crystal	symmetry	method	valence spin splitting [meV]	valence spin splitting coefficient α [eV Å]	conduction spin splitting [meV]	conduction spin splitting coefficient α [eV Å]
triclinic CsTlSnS₃ (cesium thallium tin sulfide)	P-1, No. 2	r2SCAN + spin-orbit coupling	0.00	0.00	0.00	0.00